Simulation summary

## (101) surface of α-cristobalite SiO$_{2}$ with 4.9 Q³ silanols/nm², band of the O-C stretch of CH3 bonded to O (2 modes per cell) at the reacting site after the step O-H* + Si(nPr)(OMe)3 → O-Si(nPr)(OMe)2* + MeOH, 1.6 nm² surface cell
rev-vdW-DF2 results
remark: not checked against measurements; the product may have lower forms
IR intensity per cell with the field normal to the surface: 220 km/mol